Calculated properties

| crystal | symmetry | method | V/N [Å3/atom] |
|---|---|---|---|
| rhombohedral Al₃RhO₆ | R3̄, rhombohedral | r²SCAN+rVV10 | 9.3 |